First-principles data

ωB97M-V//ωB97X-D3(BJ) run on gaseous Ta(NH2)4⁻, singlet, anion of: tetraamidotantalum (remark: the ion is at best metastable) finished: Eel(S = 1) − Eel(S = 0) = 0.40 eV
ωB97M-V//ωB97X-D3(BJ) run on gaseous Rh(PMe3)⁻, singlet, anion of: (trimethylphosphine)rhodium (remark: more diffuse functions might bind the anion more; the ion is at best metastable) finished: Eel(S = 1) − Eel(S = 0) = 0.15 eV
r2SCAN-D4//ωB97X-D3(BJ) run on gaseous MoMeF4⁺, singlet, cation of: tetrafluoro(methyl)molybdenum (remark: a ground state's spin is unsure) finished: Eel(S = 1) − Eel(S = 0) = 0.78 eV
B2GP-PLYP-D3(BJ)//ωB97X-D3(BJ) run on gaseous LaCl2⁻, singlet, anion of: lanthanum dichloride finished: Eel(S = 1) − Eel(S = 0) = 0.32 eV
ωB97M-V//ωB97X-D3(BJ) run on gaseous Y(EtCp), name: (ethylcyclopentadienyl)yttrium (remark: a ground state's spin is unsure) finished: Eel(S = 1) − Eel(S = 0) = 0.53 eV
B2GP-PLYP-D3(BJ)//ωB97X-D3(BJ) run on gaseous Pd(hfac)⁻, singlet, anion of: (hexafluoroacetylacetonato)palladium finished: Eel(S = 1) − Eel(S = 0) = 0.74 eV
PBE0-D3(BJ)//ωB97X-D3(BJ) run on gaseous PbOF⁺, singlet, cation of: fluorooxolead (remark: a ground state's spin is unsure) finished: Eel(S = 1) − Eel(S = 0) = -0.03 eV
B2GP-PLYP-D3(BJ)//ωB97X-D3(BJ) run on gaseous La(iPr-fmd)2⁻, singlet, anion of: bis(N,N'-diisopropylformamidinato)lanthanum finished: Eel(S = 1) − Eel(S = 0) = 0.43 eV